RbLuO2 [P63/mmc] was studied in r2SCAN meta-GGA, where its cell length a equals 3.399 Å and its lattice parameter c equals 12.96 Å.
A neutral S vacancy (site 5 of 5) in CdS$_5$SeZn$_5$ [Cm, monoclinic] (vs. pure elements, 36 atoms/cell) was studied in r2SCAN meta-GGA, where its defect formation enthalpy ΔH$_f$ equals 3.69 eV.